Simulation summary

## SnGeTe3, free-standing 2D crystal
DFT (r2SCAN) results
work function: 5.02 eV

## Ta2MoGa (110) (P4/mmm, No. 123), 4.7 Å film
r2SCAN+SOC results
work function: 4.91 eV

## Pd8Zn2Sb (110) (C2/m, No. 12), 3.9 Å film
optPBE-vdW results
work function: 4.94 eV

## Y2Sc2Ge2N (I4/mmm), (100) surface, 6.4 Å film
hybrid DFT (HSE06) results
work function: 3.41 eV

## V5Cr (10-10) (P6_3/mmc, No. 194), 8.5 Å film
DFT (LDA) results
work function: 4.02 eV

## BaRh2Zn (11-20) (R3m, No. 160), 4.4 Å film
rev-vdW-DF2 results
work function: 3.80 eV

## FeTi2Si2 (010) (C2/m, No. 12), 7.5 Å film
r2SCAN+rVV10 results
work function: 4.47 eV

## PdCuSn2 (11-20) (P-3m1, No. 164), 8.2 Å film
N12 results
work function: 4.06 eV

## SnPt2O6, neutral Pt vacancy in a sheet, 27-atom cell
GAM results
remark: doubtful
work function: 7.50 eV

## PdNi2P (001) (Cmcm, No. 63), 9.7 Å film
hybrid DFT (HSE06) results
work function: 4.32 eV

## La3Zn2 (101) (I4/mmm, No. 139), 11.0 Å film
vdW-DF3-opt2 results
work function: 3.52 eV

## Ti3Ir2Pt, (101) film, about 11 Å thick ({301} on the underlying tetragonal axes), with Co for the outermost Ir
DFT (r2SCAN) results
remark: doubtful
work function: 4.18 eV